DFT results

According to AMSET without the carriers' screening of phonons (r2SCAN's bands fitted to HSE06's, with spin-orbit coupling), rhombohedral scandium sesquioxide (Sc2O3) (R-3c, rhombohedral) has a share of polar phonons in the pure crystal's scattering of holes at 600 K of 89 %, a ratio of the best axis's peak power factor with holes at 600 K by AMSET to the worst axis's at that doping of 1.8, a peak power factor with holes at 600 K by AMSET along the best axis of 7.7 μW/(cm K²), a conductivity with 10¹⁹ holes per cm³ at 600 K by AMSET of 1 S/cm and a mobility with 10¹⁹ holes per cm³ at 600 K by AMSET of 1 cm²/(V s).

According to r2SCAN with independent particles and G0W0's gap, PbSb2O6-type CaSb2O6 (P-31m) (gap: G0W0, wavelength: 589, thickness: 500) has a spread of the onset of absorption between polarisations of 0.08 eV, an absorption coefficient at 589 nm of 0.00 per μm, a limiting solar efficiency of a film 500 nm thick of 0.0 %, an electronic permittivity by independent particles of 3.10 and a Abbe number of 60.4.

At the HSE06, on the structure from r2SCAN, of the electrons alone, at long wavelengths level, zinc-blende gallium monoarsenide (F-43m, cubic) shows a birefringence in HSE06 of 0.000 and a refractive index in HSE06 of 3.296. When it is measured, the refractive index is 3.3 (298 K).

According to r²SCAN, InAl3N4 (Cm) has a static dielectric constant of 9.1.

At the HSE level, tetragonal MoO6Sc2 (P42/mnm, tetragonal) shows a calculated band gap of 3.08 eV.

At the AMSET without the carriers' screening of phonons (r2SCAN's bands fitted to HSE06's, with spin-orbit coupling) level, tetragonal HgMg3Te4 (I-42m, tetragonal) (temperature: 600, bands: hse06, carriers: electrons, doping: 19) shows a Seebeck coefficient with 10¹⁹ electrons per cm³ at 600 K by AMSET of -189 μV/K, a peak power factor with electrons at 600 K by AMSET of 3.1 μW/(cm K²), a peak power factor with electrons at 600 K by AMSET along the best axis of 3.9 μW/(cm K²), a ratio of the best axis's peak power factor with electrons at 600 K by AMSET to the worst axis's at that doping of 2.3 and a peak figure of merit with electrons at 600 K for an assumed lattice of 0.16.

According to r²SCAN, trigonal Ga2La3Zn (P-3m1, trigonal) has a width of the hyperbolic range of photon energy of 0.00 eV, a chroma C* of 5, a lightness L* of 83.3, a redness a* of -5, a yellowness b* of 2 and a least plasma energy over polarisations of 2.90 eV.

At the Eliashberg theory (on r2SCAN's linear response, with PBEsol's spin-orbit correction) level, trigonal Cu2Rh3Sb (P-3m1, trigonal) shows a Sommerfeld coefficient γ in r2SCAN, with any correction for spin-orbit coupling of 10.45 mJ/(mol K²), a superconducting temperature by anisotropic Eliashberg theory in r2SCAN, with any correction for spin-orbit coupling of 0.0 K, an electron-phonon coupling λ of 0.16, a superconducting temperature by isotropic Eliashberg theory in r2SCAN, with any correction for spin-orbit coupling of 0.0 K, a product of λ and the phonons' mean square energy in r2SCAN, with any correction for spin-orbit coupling of 45 meV² and a logarithmic mean energy of the phonons that couple of 13.2 meV.